Simulation summary

Within SevenNet-l3i5 (machine-learned potential), MgSn3PbSe5 (Cm) is found to have a transverse speed of sound in a polycrystal of 1.831 km/s and an elastic Debye temperature of 202.7 K.
BaCaMg2P2H2 (Imma) was studied in PET-OMat-S (machine-learned potential), where its transverse speed of sound in a polycrystal equals 2.745 km/s and its elastic Debye temperature equals 333.9 K.